DFT results

DFT-r2SCAN gives an O atom (of a hydroxyl; neighbours Zn at 2.05 Å (which has 4 O), Zn at 2.23 Å (4 O), In at 2.29 Å (6 O), Zn at 2.44 Å (5 O); H at 0.972 Å; 0.97 Å from the defect) at interstitial H (charge +1; as a hydroxyl; nearest metals Zn at 2.4 Å, Zn at 2.6 Å, Zn at 2.6 Å, In at 2.7 Å and Zn at 2.8 Å) in amorphous In-Zn mixed oxide with a molar In-to-Zn ratio of 1:2 (remark: not checked against measurements; a learned potential made the glass; without the cell's charged background, about 0.2 eV higher per unit of positive charge; with the core hole its sign may differ) a ΔE$_{B}$(O 1s, initial state) with respect to the pristine-film O average of 1.30 eV and a defect-induced initial-state shift in the O 1s binding energy of the same atom of 1.63 eV.
PBEsol (partly with r²SCAN force constants) + T-matrix predicts that a Be$_\text{C}$ center in 3C-SiC (charge state +4, Be relaxed off-center, resembling an interstitial–vacancy pair) (remark: not checked against measurements; the defect's scattering is probably a little low; a weak resonance can come from the cell's size; from a small supercell, whose images affect the defect strongly) has a resonance frequency for phonon scattering of 5.7 THz.